ZnGa2SnN4 in Pmn21 was studied in r2SCAN+rVV10, where its E_form equals -0.41 eV per atom.
Within r²SCAN, LiNd2I3 in I4/mmm is found to have an E_form of -1.16 eV per atom.
Within r²SCAN, Li2ZnF4 in R-3 is found to have an E_form of -2.86 eV per atom.
Cu₄LaP₂ in P4₂/mnm was studied in LDA, where its E_form equals -0.55 eV per atom.